Compound; System; Functional; Remark; Result
CH3OH* → CH3O* + H* on Ru(0001) precovered with 5.9 CO/nm²; 1.02 nm² cell; harmonic transition-state theory on rev-vdW-DF2; "this method missed its lab check on clean surfaces' barriers; any barrier to entering the layer is left out"; log10 of the reaction probability per collision from the gas (300 °C, if the layer doesn't block it) -1.8
dissociation of SiH3CH3* into CH3* and SiH3* on the Si-terminated TaSi2(10-12) slab precovered by CH3O at 7.9 per nm²; 1.53 nm² cell; harmonic transition-state theory on optB88-vdW//rev-vdW-DF2; "the same calculation in rev-vdW-DF2 missed its lab check on clean surfaces' barriers; the layer has a lower arrangement that the search missed; the barrier may be too high, as the path starts above the reactants' lowest state; the surface itself rearranges; counts from the reactant's rearranged layer; the top may be too high, as its layer is in a higher form than the reactant's; the search may have missed a lower arrangement of the layer; may include a further rebuilding of the surface"; log10 of the reaction probability per collision from the gas (300 °C, if the layer doesn't block it) -34.5
reaction TiCpCl3* → TiCpCl2* + Cl* on Si-terminated C54-TiSi2(111) precovered with 8.8 Cl per nm²; 1.36 nm² cell; harmonic transition-state theory on RPBE//rev-vdW-DF2; "the layer has a lower arrangement that the search missed; the surface itself rearranges; counts from the reactant's rearranged layer; the top may be too high, as its layer is in a higher form than the reactant's; the search may have missed a lower arrangement of the layer; may include a further rebuilding of the surface; no saddle, and the path may rise further; may be too fast, as any rise to the separated fragments isn't counted"; log10 of the reaction probability per collision from the gas (300 °C, if the layer doesn't block it) -35.9
reaction Al(CH3CH(CH2)CH3)3* → Al(CH3CH(CH2)CH3)2* + CH3CH(CH2)CH3* on Al-terminated θ-CuAl2(001) precovered with 7.1 Cl per nm²; 1.83 nm² cell; harmonic transition-state theory on optB88-vdW//rev-vdW-DF2; "the same calculation in rev-vdW-DF2 missed its lab check on clean surfaces' barriers; the surface itself rearranges; the layer rearranges into a higher form than its reference, and a lower one may exist; any barrier to entering the layer is left out; may be too fast, as any rise to the separated fragments isn't counted"; log10 of the reaction probability per collision from the gas (300 °C, if the layer doesn't block it) -5.2
the reaction MoH2Cp2* → MoH2(cyclo[CCHCHCHCH])(Cp)* + H* on Mo(110) precovered with 10.3 CO per nm²; 1.75 nm² cell; harmonic transition-state theory on RPBE//rev-vdW-DF2; "the barrier may be far too high, as the path may not begin at the reactant's lowest pose; any barrier to entering the layer is left out; may be too fast, as any rise to the separated fragments isn't counted"; log10 of the reaction probability per collision from the gas (300 °C, if the layer doesn't block it) -32.0
SiHCl3* → SiCl3* + H* over RuSi(110) in the CsCl structure type, Ru/Si-terminated, carrying 16.5 Ru/nm²; 0.97 nm² cell; harmonic transition-state theory on optB88-vdW//rev-vdW-DF2; "the same calculation in rev-vdW-DF2 missed its lab check on clean surfaces' barriers; the program warned about an electronic state; the saddle is mainly another motion than the bond's breaking; may be too fast, as any rise to the separated fragments isn't counted"; log10 of the reaction probability per collision from the gas (300 °C) 0.0
the reaction SiH3N(CH3)2* → SiH2N(CH3)2* + H* on Si-terminated PtSi(011) (axes b < a < c) precovered with 6.3 Cl per nm²; 1.58 nm² cell; harmonic transition-state theory on RPBE//rev-vdW-DF2; may be too fast, as any rise to the separated fragments isn't counted; log10 of the reaction probability per collision from the gas (300 °C, if the layer doesn't block it) -28.6
SiI3OCH(CH2N(CH3)2)(CH3)* → SiI2OCH(CH2N(CH3)2)(CH3)* + I* step on NiSi(010) (Ni/Si termination, axes b < a < c); -; harmonic transition-state theory on optB88-vdW//rev-vdW-DF2; "the same calculation in rev-vdW-DF2 missed its lab check on barriers; it probably has a faster way to split"; log10 of the reaction probability per collision from the gas (300 °C) 0.0
reaction Ir(EtCp)(chd)* → Ir(chd)* + (EtCp)* on Ir(111) precovered with 3.7 NH per nm²; 1.61 nm² cell, chd: 1,3-cyclohexadiene; harmonic transition-state theory on RPBE//rev-vdW-DF2; "the layer has a lower arrangement that the search missed; the search may have missed a lower arrangement of the layer; any barrier to entering the layer is left out; DFT didn't follow the whole path; the saddle is mainly another motion than the bond's breaking; may be too fast, as any rise to the separated fragments isn't counted"; log10 of the reaction probability per collision from the gas (300 °C, if the layer doesn't block it) -29.8
Cl loss from NbCl5* to give NbCl4* and Cl* on the Si-terminated (10-12) facet of NbSi2 already carrying 16.9 Nb adatoms per nm²; 1.53 nm² cell; harmonic transition-state theory on r2SCAN+rVV10//rev-vdW-DF2; "the same calculation in rev-vdW-DF2 missed its lab check on clean surfaces' barriers; the surface itself rearranges; counts from the reactant's rearranged layer; the top may be too high, as its layer is in a higher form than the reactant's; the layer is metastable; only an estimate, as no saddle converged; may be too fast, as any rise to the separated fragments isn't counted"; log10 of the reaction probability per collision from the gas (300 °C) 0.0
MoF6* → MoF5* + F* step on Si-terminated t-MoSi2(112) at a N(CH3)2 precoverage of 3.2 nm⁻²; 1.24 nm² cell; harmonic transition-state theory on rev-vdW-DF2; "this method missed its lab check on clean surfaces' barriers; any barrier to entering the layer is left out; the saddle is mainly another motion than the bond's breaking; may be too fast, as any rise to the separated fragments isn't counted"; log10 of the reaction probability per collision from the gas (300 °C, if the layer doesn't block it) 0.0
the reaction Ni(tmeda)Cl2* → Ni(tmeda)Cl* + Cl* on Al/Ni-terminated NiAl(110) precovered with 5.5 C2H5 per nm²; 1.64 nm² cell, tmeda: tetramethylethylenediamine; harmonic transition-state theory on RPBE//rev-vdW-DF2; "the layer has a lower arrangement that the search missed; the saddle has no imaginary mode on a rigid slab; the layer rearranges into a higher form than its reference, and a lower one may exist; the search may have missed a lower arrangement of the layer; any barrier to entering the layer is left out; may be too fast, as any rise to the separated fragments isn't counted; may be bound too weakly, as this method favours another spin"; log10 of the reaction probability per collision from the gas (300 °C, if the layer doesn't block it) -19.3